compound, symmetry, functional, spin contribution to the Yb magnetic moment [μ_B], lab value
rock-salt YbP, -, r²SCAN+rVV10, 0.54, ordered moment 0.79 μB (for Yb)
K6Yb3P5S20, No. 15, r²SCAN+D3, 0.75, -